Calculated properties

Task: estimate the r2SCAN+rVV10 result for BaMgSe2 (barium magnesium selenide) [Pnma] (T = 300 K).
Answer: lattice thermal conductivity (a) 1.2 W/(m K), lattice thermal conductivity (b) 1.8 W/(m K) and lattice thermal conductivity (c) 0.91 W/(m K)

Task: estimate the r2SCAN+rVV10 result for BaYCuTe3 (barium yttrium copper telluride) [Cmcm] (T = 300 K).
Answer: lattice thermal conductivity 1.6 W/(m K), isotopically pure lattice thermal conductivity 1.6 W/(m K), lattice thermal conductivity in 100 nm grains 1.3 W/(m K), lattice thermal diffusivity 1.2 mm²/s, isochoric heat capacity 1.31 MJ/(m³ K) and heat capacity weighted anharmonic linewidth percent of frequency 2.6

Task: estimate the DFT (r2SCAN) result for orthorhombic SRO (T = 300 K).
Answer: lattice thermal conductivity (a) 4.8 W/(m K), lattice thermal conductivity (b) 4.4 W/(m K) and lattice thermal conductivity (c) 4.3 W/(m K)
In the lab, it shows a thermal conductivity of 5.97 W/(m K) (perovskite).

Q: What does r2SCAN+rVV10 give for AlGeTe3 [P-31m] (T = 600 K)?
A: The lattice thermal conductivity is 1.8 W/(m K), the isotopically pure lattice thermal conductivity is 1.8 W/(m K), the lattice thermal conductivity in 100 nm grains is 1.4 W/(m K), the lattice thermal diffusivity is 1.3 mm²/s, the isochoric heat capacity is 1.37 MJ/(m³ K) and the heat capacity weighted anharmonic linewidth percent of frequency is 5.8.

Task: estimate the DFT (r2SCAN) result for CrNdOS2 [C2/m] (T = 600 K).
Answer: lattice thermal conductivity 4.0 W/(m K), isotopically pure lattice thermal conductivity 4.1 W/(m K), lattice thermal conductivity in 100 nm grains 3.0 W/(m K), lattice thermal diffusivity 1.7 mm²/s, isochoric heat capacity 2.36 MJ/(m³ K) and heat capacity weighted anharmonic linewidth percent of frequency 1.9

Q: What does r2SCAN+rVV10 give for Sr2Bi2Se5 [P-3m1] (at 300 K)?
A: The lattice thermal conductivity is 2.0 W/(m K), the isotopically pure lattice thermal conductivity is 2.0 W/(m K), the lattice thermal conductivity in 100 nm grains is 1.5 W/(m K), the lattice thermal diffusivity is 1.4 mm²/s, the isochoric heat capacity is 1.36 MJ/(m³ K) and the heat capacity weighted anharmonic linewidth percent of frequency is 2.3.

Task: estimate the DFT (r2SCAN) result for AgZn2GaO4 [I-42m] (at 300 K).
Answer: lattice thermal conductivity 3.7 W/(m K), isotopically pure lattice thermal conductivity 3.8 W/(m K), lattice thermal conductivity in 100 nm grains 3.1 W/(m K), lattice thermal diffusivity 1.4 mm²/s, isochoric heat capacity 2.66 MJ/(m³ K) and heat capacity weighted anharmonic linewidth percent of frequency 2.6

Task: estimate the DFT (r2SCAN) result for ZnNaHP2O7 [P-1] (T = 300 K).
Answer: lattice thermal conductivity 1.7 W/(m K), isotopically pure lattice thermal conductivity 1.7 W/(m K), lattice thermal conductivity in 100 nm grains 1.5 W/(m K), lattice thermal diffusivity 0.70 mm²/s, isochoric heat capacity 2.41 MJ/(m³ K) and heat capacity weighted anharmonic linewidth percent of frequency 4.5